Simulation summary

## Sc₂ZrN₂S₂ (P-6m2, hexagonal), with the lattice vectors of In₂ZrN₂S₂
GGA-PBE results
mean distance to the nearest neighbour: 2.415 Å
mean distance from the Sc site to its 7 nearest neighbours: 2.607 Å

## CsCl-type InSe (Pm-3m, cubic)
GGA-PBEsol results
density: 7.134 g/cm³
mean distance to the nearest neighbour: 3.083 Å
lattice constant a: 3.560 Å
shortest distance from In to another atom: 3.083 Å
experiment: InSe (rhombohedral, R3m): density 5.59 g/cm³

## Hf₈C₅ (R-3m, rhombohedral)
SevenNet-l3i5 (machine-learned potential) results
shear modulus (Hill average): 85.69 GPa
Young's modulus (Hill average): 219.4 GPa
elastic constant C11: 293.4 GPa
elastic constant C12: 109.5 GPa
elastic constant C13: 105.0 GPa
elastic constant C33: 272.7 GPa

## ordered Sn₀.₅Si₀.₅Se₂ (C2, monoclinic), +0.5% (001) biaxial strain
AM05 results
computed smallest direct gap: 0.916 eV

## hcp Mg, -1.2% (11-20) biaxial strain
GGA-PBE results
remark: without LO-TO splitting
top optical phonon: 245 cm-1
experiment: unstrained Mg (hcp, P63/mmc): highest zone-centre phonon 7.23 THz (290 K, Γ3+ mode, from force-constant fit to measured phonon data)

## Hg₃Zn₃S₅Se (P3m1, trigonal), +1% (0001) biaxial strain
Stillinger-Weber (force field) results
energy relative to the unstrained cell: 1.706 meV/atom
mean in-plane stress, positive in tension: 1.198 GPa

## GeS, two-dimensional (2D) nanosheet, -2% in-plane biaxial strain
MACE-MPA-0 (machine-learned potential) results
lowest optical phonon at the zone centre (negative if imaginary): 82.95 cm⁻¹

## SnSi5 (Imm2), at 0.5 GPa
revTPSS results
computed smallest direct gap: 0.506 eV

## SrMg2N2 (P4mm), -1% uniaxial strain along [100]
AM05 results
hole mass (harmonic mean over directions): 1.128 m_e
energy relative to the unstrained cell: 0.812 meV/atom
uniaxial stress, positive in tension: -1.698 GPa

## GaBBi2 (P3m1), -0.8% biaxial strain in the (0001) plane
r²SCAN+rVV10 results
density of states within about 0.2 eV of the Fermi level: 0.203 states/eV per atom

## PbHg₃Se₂Te₂ (R3m, rhombohedral)
GGA-PBE results
density: 9.031 g/cm³
mean distance to the nearest neighbour: 2.993 Å
lattice constant a: 4.295 Å
lattice constant c: 42.20 Å
mean distance from the Hg site to its 6 nearest neighbours: 3.012 Å

## Co₂NiSi₆ (C2/m, monoclinic), C2/m ordering
r2SCAN meta-GGA results
remark: doubtful: it includes the strain energy of another functional's geometry
energy of formation: -0.43 eV/atom